Computed values

Calculations on a hydrogen atom occupying a carbon lattice site (H_C) (next to 5 Ti and 1 Zr) in TiZrCN (P4mm) (1/8 substitution) with r2SCAN yield a density of states within about 0.4 eV of the Fermi level of 0.320 states/eV per atom.
With PBEsol, we obtain for a neutral Sb vacancy (site 1 of 3) in Sr2PtNi3Sb4 (P-4m2) (30-atom cell) a density of states within about 0.4 eV of the Fermi level of 0.588 states/eV per atom.